Calculated properties

## Se-doped 4H-SiC (P6₃mc, 1.56% of C sites substituted, 7.6×10²⁰ cm⁻³), periodic array of neutral dopants, site beside 4 Si (hexagonal), at the undoped r2SCAN lattice, site symmetry m
DFT-r2SCAN results
remark: not checked against measurements; another form is close in energy, and other methods may prefer it
lattice strain Δc/c₀ at zero stress: 0.361 %
lattice strain ε⊥c for an unconstrained cell: 0.385 %
dopant lattice expansion coefficient β = (Δa/a)/N: 4.99 Å3
computed lattice-strain component of ΔEg upon doping: 0.002 eV